Calculated properties

[TASK on r2SCAN+rVV10 geometries] a shorted capacitor of polar (Pca21) HfO2 (001) between Mo(110) electrodes, 10 cation planes thick, bcc Mo strained to fit the film, abrupt single-domain model, polarization counted from cubic fluorite (remark: the same calculation in HSE06 missed its lab check): n-type SBH (polarization away from the interface) = 2.39 eV, n-type SBH (polarization into the interface) = 2.86 eV, p-type Schottky barrier with polarisation pointing away from the interface = 3.46 eV, hole barrier Φ_h at the interface with positive bound polarization charge = 2.98 eV
[harmonic transition-state theory on rev-vdW-DF2] *CH₃CH₂I → *CH₃CHI + *H on C₆H₆*-precovered Mo(110), 1.7 C₆H₆* nm⁻², simulation cell of 1.75 nm² in the surface plane (remark: this method missed its lab check on clean surfaces' barriers; only an estimate, as no saddle converged; may be too fast, as any rise to the separated fragments isn't counted; a reactant or product has no intact minimum; further bonds break past the saddle): decadic logarithm of the forward rate coefficient in s⁻¹ at 200 °C = 10.1, decadic logarithm of the forward rate coefficient in s⁻¹ at 300 °C = 10.3, decadic logarithm of the forward rate coefficient in s⁻¹ at 400 °C = 10.5
[r2SCAN+rVV10//rev-vdW-DF2] HfH(cyclo[CCHCHCHCH]) adsorbed on Hf/N-terminated HfN(100) (remark: the same calculation in rev-vdW-DF2 missed its lab check): E_form (ref. Hf(s), CH₄(g), H₂(g)) = 4.47 eV
[ωB97M-V/C-PCM//B3LYP-D4] the aqueous cleavage of the Zn-O bond of Zn(OH)(H2O)2-OIn(OH)2(H2O) (a cluster model of an oxide of In, Ga, Zn or Sn, such as IGZO or ITO) by HF2⁻, 3 further explicit waters, etchant at 1 mol/L, a path on which the metal first binds the new group (remark: this method missed its lab check; the metal has fewer neighbors than in many solids, so may react far more easily than its film; the metal may hold too few waters; ωB97M-V's barriers on metals are below measured ones; forms with a further bridge, which can be much lower, were left out): overall free-energy barrier ΔG‡ (25 °C, largest climb from the reactants or any earlier minimum, even an off-pathway one) = 29.4 kJ/mol, log10 of the pseudo-first-order Eyring rate constant per bond in s⁻¹ at 25 °C and 1 mol/L etchant = 7.6